Fe2WTe4 (I-42m) was studied in r²SCAN, where its volume equals 30.3 Å3/atom.